DFT results

| crystal | space group | case | theory | remark | result |
|---|---|---|---|---|---|
| FeScSi2 | Pbam | - | r2SCAN meta-GGA | - | bulk modulus 124 GPa |
| RuSrO3 | Cmcm | - | r2SCAN meta-GGA | - | mean surface energy of the equilibrium shape 1.02 J/m²; share of the equilibrium shape on its main form of face 32 %; flatness of the equilibrium shape 1.21; elongation of the equilibrium shape 1.07; sphericity of the equilibrium shape 0.92; formation energy of a 5 nm particle -1.839 eV per atom |
| Th3CO4 | R-3m | - | r2SCAN meta-GGA | - | bulk modulus 182 GPa |
| Sr3TiN3H | Cmcm | - | r2SCAN+rVV10 | - | formation energy -1.09 eV per atom |
| BiAl7Ga8As16 | I-42m | - | HSE06 hybrid DFT | - | volume 23.7 Å³ per atom |
| LaSc(BO3)2 | R-3 | (01-12) surface, against: SiC | band alignment (HSE06, as a correction to r2SCAN) | - | barrier for electrons from cubic SiC by HSE06 2.32 eV; barrier for holes from cubic SiC by HSE06 2.12 eV; limiting barrier from cubic SiC by HSE06 at the most stable face 2.12 eV |
| Ca4Ga7AlO16 | Pm | - | HSE06 hybrid DFT | - | calculated band gap 5.36 eV |
| IrSnBr5 | C2/m | - | HSE06 hybrid DFT | - | calculated band gap 2.47 eV |
| Tb2RbAsTe2 | P-3m1 | - | r2SCAN+rVV10 | - | bulk modulus 44 GPa |
| Bi2SrS4 | Pnma | point defect Pb_Bi | the study of a defect (r2SCAN, against HSE06's band edges) | - | defect's formation energy in mid-gap, under the growth that favours it 0.03 eV |
| WLaO4 | Cmc21 | - | r2SCAN meta-GGA | the magnetic order is undecided | largest atomic moment 0.08 μB; magnetisation 0.03 T; size of the spin polarisation at Fermi level 2 %; lead of parallel spins over the best other order -2 meV per magnetic atom |
| K2P3 | Fmmm | - | r2SCAN+rVV10 | - | net magnetic moment 0.00 μB per atom |
| Sn2InPt6Ni3Sb6 | P-62m | - | r2SCAN meta-GGA | - | shear modulus 45 GPa; Young's modulus 121 GPa |
| W2HoTlO8 | C2/c | neutral point defect V_Tl, Tl-rich | r2SCAN meta-GGA | - | formation energy 3.20 eV |
| (012) IrCo3B4 surface | Pm | slab: large | r2SCAN meta-GGA | - | adsorption energy of H2O by r2SCAN -0.60 eV; adsorption energy of NH3 by r2SCAN -1.13 eV; adsorption energy of H2O less that of NH3 by r2SCAN 0.53 eV |
| PtBr2F2 | Pmna | - | HSE06 hybrid DFT | - | calculated least direct gap 2.01 eV; calculated band gap with spin-orbit coupling 1.70 eV |